- BaZn2(BO3)2 [P212121]: r²SCAN formation enthalpy -2.44 eV/atom
- MnFeP [P4/nmm]: r²SCAN formation enthalpy -0.47 eV/atom
- Ga<sub>2</sub>Ge<sub>4</sub>LiMn<sub>6</sub> [P6/mmm]: PBE formation enthalpy -0.12 eV/atom
- B<sub>4</sub>MnO<sub>7</sub> [F-43m]: r²SCAN formation enthalpy -2.28 eV/atom